DFT results

At the LAK level, Ca3In3S3I2Cl [#8] (remark: doubtful) shows an electron effective mass of 1.09 m₀. According to EV93, MgPb7SSe7 [#156] (remark: doubtful) has an electron effective mass of 0.34 m₀. At the LDA level, BaAg2SiSTe3 [#8] shows an electron effective mass of 0.15 m₀. According to optB88-vdW, Ti3Pt3GeSi2 [Imm2] (remark: doubtful) has an electron effective mass of 0.53 m₀. According to AM05, GaSiO3 [P-31m] has an electron effective mass of 0.40 m₀. According to PBEsol, CsSnFBr2 [#11] has an electron effective mass of 0.48 m₀. At the WC level, Y2Se3 [C2/m] (remark: doubtful) shows an electron effective mass of 0.38 m₀. According to HISS, Ba2PdPtTe2 [#7] has an electron effective mass of 0.16 m₀. According to LDA, Ba2AsTaO6 [#225] has an electron effective mass of 0.65 m₀. At the LDA level, Na2ZnSiTe4 [#82] shows an electron effective mass of 1.19 m₀. At the GFN1-xTB (tight binding) level, W2MoS5Te [Cm] (remark: doubtful) shows an electron effective mass of 0.86 m₀. At the PBEsol level, CdMg4S4Se [#119] shows an electron effective mass of 0.23 m₀.